Calculated properties

crystal & symmetry & method & result \\
\hline
Tl2MnTeO6 & P-31c & r2SCAN+U+rVV10 & effective hole mass parallel to the ab plane 0.43 m₀; c-axis hole mass m$_{h}$,c 0.49 m₀ \\
triclinic K$_{2}$Zn(H$_{2}$P$_{2}$O$_{7}$)$_{2}$·2H$_{2}$O & No. 2 & r2SCAN & effective mass of holes at 5° to the b-axis 5.4 m₀; m$_{h}$* (15° from c) 7.6 m₀ \\
monoclinic Hf$_{2}$MnNa$_{2}$Te$_{6}$ & No. 12 & r2SCAN+rVV10 & a-axis hole effective mass 0.38 m₀; m$_{h}$* along b 0.46 m₀; effective hole mass along the ab-plane normal 6.6 m₀ \\
orthorhombic BiFeSe$_{3}$O$_{9}$ & No. 19 & r2SCAN+U & c-axis hole mass m$_{h}$,c 7.9 m₀; a-axis hole effective mass 8.4 m₀; m$_{h}$* along b 9.6 m₀ \\
triclinic Mn$_{5}$SnP$_{6}$O$_{24}$ & No. 1 & r2SCAN+U & hole effective mass at 5° from [1−1−1] 2.0 m₀; hole effective mass at 6° from [1−11] 3.3 m₀; hole effective mass at 6° from [11−1] 4.0 m₀ \\
rhombohedral PdRaF$_{6}$ & No. 166 & r2SCAN & effective hole mass parallel to the ab plane 5.6 m₀; c-axis hole mass m$_{h}$,c 12 m₀ \\
Cs2Cu3NiF10 & P-1 & r2SCAN+U & hole effective mass at 20° from [110] 2.9 m₀; effective mass of holes at 17° to the b-axis 14 m₀ \\
tetragonal thallium metaphosphate & No. 114 & r2SCAN & effective hole mass parallel to the ab plane 1.2 m₀; c-axis hole mass m$_{h}$,c 3.7 m₀ \\
trigonal MgDyCsCl$_{6}$ & No. 149 & r2SCAN+rVV10 & effective hole mass parallel to the ab plane 3.5 m₀ \\
alpha-chromium tetrafluoride & No. 136 & r2SCAN+U+rVV10 & c-axis hole mass m$_{h}$,c 10 m₀ \\
monoclinic ZrTb$_{2}$Na$_{2}$Se$_{6}$ & No. 12 & r2SCAN+rVV10 & m$_{h}$* along b 0.42 m₀; a-axis hole effective mass 0.48 m₀; effective hole mass along the ab-plane normal 4.5 m₀ \\
monoclinic VPbNaO$_{5}$ & No. 15 & r2SCAN & m$_{h}$* (2° from c) 1.6 m₀; m$_{h}$* along b 3.9 m₀; hole effective mass at 2° from the normal to the bc plane 7.1 m₀ \\
CsRuHBr6 & P-1 & r2SCAN+rVV10 & hole effective mass at 17° from the normal to the ac plane 3.5 m₀; hole effective mass at 15° from [11−1] 8.4 m₀; hole effective mass at 15° from [101] 27 m₀ \\
triclinic Tl$_{2}$SiS$_{3}$ & No. 2 & r2SCAN+rVV10 & effective mass of holes at 9° to the b-axis 0.60 m₀; effective mass of holes at 16° to the ab-plane normal 1.1 m₀; hole effective mass at 7° from the normal to the bc plane 3.0 m₀ \\
orthorhombic palladium dioxide & No. 64 & r2SCAN+rVV10 & a-axis hole effective mass 3.1 m₀; m$_{h}$* along b 3.9 m₀; c-axis hole mass m$_{h}$,c 6.5 m₀ \\
orthorhombic Ag$_{2}$BaSiO$_{4}$ & No. 23 & r2SCAN & a-axis hole effective mass 0.77 m₀; m$_{h}$* along b 1.2 m₀; c-axis hole mass m$_{h}$,c 1.6 m₀ \\
triclinic TiInF$_{6}$ & No. 2 & r2SCAN+U & effective mass of holes at 16° to the b-axis 11 m₀; hole effective mass at 23° from [10−1] 25 m₀ \\
monoclinic NbInSr$_{2}$O$_{6}$ & No. 12 & r2SCAN & m$_{h}$* (3° from c) 1.9 m₀; m$_{h}$* along b 2.1 m₀; hole effective mass at 3° from the normal to the bc plane 5.3 m₀ \\
La2H4S & R-3m & r2SCAN & effective hole mass parallel to the ab plane 0.31 m₀; c-axis hole mass m$_{h}$,c 5.5 m₀ \\
monoclinic NpAg$_{2}$Na$_{2}$S$_{4}$ & No. 12 & r2SCAN & m$_{h}$* along b 0.64 m₀; hole band mass in a direction inclined at 12° to [100] 2.3 m₀; effective mass of holes at 12° to the ab-plane normal 6.5 m₀ \\
ReCl3 & R-3m & r2SCAN+rVV10 & effective hole mass parallel to the ab plane 14 m₀ \\
orthorhombic UAgBa$_{2}$S$_{5}$ & No. 36 & r2SCAN+rVV10 & c-axis hole mass m$_{h}$,c 1.3 m₀; a-axis hole effective mass 1.7 m₀; m$_{h}$* along b 27 m₀ \\
trigonal Bi$_{2}$CaBa$_{2}$ & No. 164 & r2SCAN+rVV10 & effective hole mass parallel to the ab plane 2.0 m₀; c-axis hole mass m$_{h}$,c 0.12 m₀ \\
orthorhombic MoMgRbF$_{6}$ & No. 74 & r2SCAN+U & m$_{h}$* along b 1.5 m₀; c-axis hole mass m$_{h}$,c 37 m₀; a-axis hole effective mass 43 m₀ \\